According to B3LYP-D4/C-PCM with no outer waters, aqueous [Mg(C2O4)(H2O)4] (octahedral, singlet, ligand bound by 2 carboxyl O; ligand, in any protonation state: oxalate) has a shortest bond length from Mg to the ligand's carboxyl O of 2.044 Å, a longest bond length from Mg to the ligand's carboxyl O of 2.054 Å, a shortest bond length from Mg to water of 2.085 Å and a longest bond length from Mg to water of 2.111 Å.